{"compound": "amorphous In-Ga-Zn oxide (In:Ga:Zn = 2:1:2)", "system": "metal with a share of the trapped electrons at an O vacancy (charge 0)", "method": "DFT (r2SCAN)", "remark": "such values missed their lab check; a learned potential made the glass; some sites may ionize in a larger cell; some sites include a lasting rearrangement of the glass", "size of the quadrupole coupling C_Q of ⁶⁷Zn (mean over 12 sites where that is Zn) [MHz]": 25.7, "size of the quadrupole coupling C_Q of ⁶⁷Zn (lowest of 12 sites where that is Zn) [MHz]": 10.8, "size of the quadrupole coupling C_Q of ⁶⁷Zn (highest of 12 sites where that is Zn) [MHz]": 49.0, "scatter (1σ) of the size of the quadrupole coupling C_Q of ⁶⁷Zn (over 12 sites where that is Zn) [MHz]": 12.0, "size of the quadrupole coupling C_Q of ⁷¹Ga (mean over 16 sites where that is Ga) [MHz]": 18.7, "size of the quadrupole coupling C_Q of ⁷¹Ga (lowest of 16 sites where that is Ga) [MHz]": 10.3}
{"compound": "amorphous In-Zn oxide (In:Zn = 1:2)", "system": "metal atom (of those within 4 Å) whose 1s level changes most at an O vacancy (charge +2)", "method": "DFT (r2SCAN)", "remark": "such values missed their lab check; a learned potential made the glass; some sites include a lasting rearrangement of the glass", "size of the quadrupole coupling C_Q of ⁶⁷Zn (mean over 22 sites where that is Zn) [MHz]": 44.8, "size of the quadrupole coupling C_Q of ⁶⁷Zn (lowest of 22 sites where that is Zn) [MHz]": 11.9, "size of the quadrupole coupling C_Q of ⁶⁷Zn (highest of 22 sites where that is Zn) [MHz]": 55.5, "scatter (1σ) of the size of the quadrupole coupling C_Q of ⁶⁷Zn (over 22 sites where that is Zn) [MHz]": 12.4, "size of the quadrupole coupling C_Q of ⁶⁷Zn (mean over the 15 sites where it's bonded to 3 O) [MHz]": 51.1, "size of the quadrupole coupling C_Q of ⁶⁷Zn (mean over the 7 sites where it's bonded to 4 O) [MHz]": 31.5}